First-principles data

Calculations on a 180° wall with an (100) wall plane in the polar o-phase (Pca2_1) of HfO2 (with the tetragonal pattern kept and the polar layers in register) with HSE06 on r2SCAN+rVV10 geometries (remark: not checked against measurements) yield a calculated band gap (of a single domain, on the supercell's k-mesh) of 6.10 eV, a calculated band gap (with the walls, on the supercell's k-mesh) of 5.98 eV, a valence band edge relative to a single domain's of 0.06 eV and a conduction band edge relative to a single domain's of -0.07 eV.

Calculations on the reaction Ta-N + H2O → Ta-OH + H-N of one molecule with one Ta-N bond in Ta3N5 (amorphous) (attack on the Ta of an TaN6 unit at one 2.06 Å bond chosen for a low saddle point, leaving N shared by 3 Ta at 103° and 119° to that bond) with r2SCAN+rVV10 (remark: a learned potential made the glass; other bonds change too; the attacked bond doesn't fully break) yield a zero-point correction to the transition-state energy (relative to the free gas and the empty glass) of -0.02 eV and a zero-point correction to the reaction energy (from the free gas and the empty glass) of 0.09 eV.

With r2SCAN on HSE06 geometries, we obtain for interstitial N (N_i) in beta-silicon nitride (charge -2, spin 1/2, about C1 symmetry, nucleus: N with 3 Si at 1.70 to 1.83 Å, 2.3 Å from the atom with the most spin) (remark: this charge is never the stable one; in a test radical the isotropic part was over 25% off the all-electron value) an isotropic ¹⁴N hyperfine coupling a of 8.58 MHz and an axial ¹⁴N hyperfine coupling b (A∥ = a + 2b) of 5.42 MHz.

Calculations on an O vacancy in amorphous In-Ga-Zn oxide (In:Ga:Zn = 4:2:3) (168-atom sample no. 5) with HSE06 + transition-state theory with r2SCAN prefactors (remark: a learned potential made the glass; not checked against measurements) yield a log10 of the defect's diffusivity in cm²/s (charge +2, at 100 °C) of -21.9, a log10 of the defect's diffusivity in cm²/s (charge +2, at 200 °C) of -17.5, a log10 of the defect's diffusivity in cm²/s (charge +2, at 300 °C) of -14.6 and a log10 of the defect's diffusivity in cm²/s (charge +2, at 400 °C) of -12.6.

With LC-ωPBE-D3(BJ)/SMD//B3LYP-D4 with no outer waters, we obtain for the aqueous conversion of [Cr(SO4)(H2O)5]⁺ (octahedral, quartet, ligand bound by 1 sulfuryl O) to [Cr(SO4)(H2O)4]⁺ (octahedral, quartet, ligand bound by 2 sulfuryl O) (balanced by liquid water; ligand, in any protonation state: sulfate) (remark: not checked against measurements) a standard Gibbs energy change at 25 °C of 9.7 kJ/mol.

With rev-vdW-DF2, we obtain for Si2H6* → SiH3SiH2* + H* on Ru(0001) precovered with 5.9 O/nm² (A = 1.02 nm²) a Si-H distance in the transition state (breaking bond) of 2.25 Å, a magnitude of the transition state's imaginary frequency (rigid slab) of 341 cm-1, a net Bader charge on the adsorbate in the transition state of 0.56 e and a zero-point correction to the forward barrier of -0.04 eV.

With LAK with a full core hole on r2SCAN geometries, we obtain for an O atom (neighbours Ga at 1.82 Å (which has 4 O), Zn at 2.01 Å (5 O), In at 2.10 Å (6 O)) in amorphous indium gallium zinc oxide with an atomic ratio of In:Ga:Zn = 1:2:1 (defect-free, melt-quenched sample 3, broadened by 1 eV, energy scale aligned to the experimental peak of ZnO) (remark: not checked against measurements; a learned potential made the glass) a peak cross-section of the O K-edge absorption (1st of 3 peaks) of 0.82 Mb, a peak cross-section of the O K-edge absorption (2nd of 3 peaks) of 0.83 Mb and a peak cross-section of the O K-edge absorption (3rd of 3 peaks) of 0.79 Mb.

With r2SCAN+rVV10, we obtain for Cu_6 cluster on monolayer MoSe2 (most stable cluster geometry obtained, surface reaction not included) (remark: this method missed its lab check) a binding energy per atom against isolated adatoms (positive if bound) of 1.00 eV, an energy to detach one atom as an isolated adatom of 1.89 eV, an energy per atom relative to the bulk metal of 1.52 eV, a binding energy per atom against free atoms (positive if bound) of 2.62 eV, an energy to split into adsorbed clusters of 4 and 2 atoms of 2.55 eV and an energy to split into adsorbed clusters of 3 and 3 atoms of 2.68 eV.

With GGA-PBEsol, we obtain for AlN in the NaCl (B1) structure containing 41.7% yttrium on the metal sites (zero stress, one Al28Y20N48 special quasirandom structure (SQS)) (remark: not checked against measurements) a lattice constant a of 4.514 Å.

Calculations on HBr-adsorbed bixbyite In2O3(111) (10.1 HBr/nm², initially bare) (cell area 1.78 nm²) with r2SCAN+rVV10 (remark: a rebuilt layer, which a real surface needn't reach) yield a mean Bader charge (added H bonded to 1 O) of 0.61 e and a mean H-O bond length (added H bonded to 1 O) of 0.986 Å.

With LC-ωPBE-D3(BJ)/SMD//B3LYP-D4, we obtain for the aqueous cleavage of the Si-O bond of SiF3-OSi(OH)3 (a cluster model of SiO2) by F⁻ (3 further explicit waters, etchant at 1 mol/L, associative path) (remark: this method missed its lab check; no saddle was found, so a constrained structure stands in for it; in ωB97M-V/SMD it lies below a neighboring minimum, so is no barrier from that side) a Gibbs energy of the first transition state relative to the separated reactants (Si-F forms, 25 °C) of 11.7 kJ/mol.

With r2SCAN+rVV10, we obtain for a T-phase (P42/nmc) ZrO2 (100) film with 8 layers of metal ions and vacuum on both sides (Miller indices referred to a 3.6 × 3.6 × 5.2 Å cell, 1 HCl adsorbed per 37 Å² surface cell on each side) (remark: not checked against measurements; sensitive to the arrangement of H) a magnitude of the difference between its faces' vacuum levels of 0.01 eV.

With rev-vdW-DF2, we obtain for SiHBr2 adsorbed on Si/Ti-terminated C54-TiSi2(131) (axes a < b < c) (remark: some starts fell apart, so it may be short-lived) a shortest bond from adsorbate Br to surface Ti of 2.51 Å, a shortest bond from adsorbate Si to surface Ti of 2.53 Å, a shortest bond from adsorbate Si to surface Si of 2.84 Å, a longest Br-Si bond length within the adsorbate of 2.62 Å and a Si-H bond length within the adsorbate of 1.50 Å.

With rev-vdW-DF2 with HSE06 band edges, we obtain for substitutional Sb on the Ga site (SbGa) in corundum-type gallium(III) oxide (atoms exchanged with reservoirs of the pure elements) (remark: not checked against measurements) a formation energy with Fermi level in mid gap of 1.35 eV and a most stable charge with Fermi level in mid gap of 2 e.

With optB88-vdW//r2SCAN+rVV10, we obtain for the reaction O-H* + ZnEt2 → O-ZnEt* + C2H6 (ZnEt2 = diethylzinc) on OH-terminated amorphous Al2O3 (7.2 OH nm⁻²) (supercell area of 1.11 nm²) (remark: r2SCAN+rVV10 missed its lab check on barriers; one patch of a glass that a learned potential made; the slab has a lower form) an activation barrier (from the adsorbed state) of 0.47 eV and a transition-state energy (relative to the separated reactants) of -0.63 eV.

Calculations on gaseous PbOF⁻ (anion of: fluorooxolead) with ωB97M-V//ωB97X-D3(BJ) yield a ground-state spin multiplicity of 1.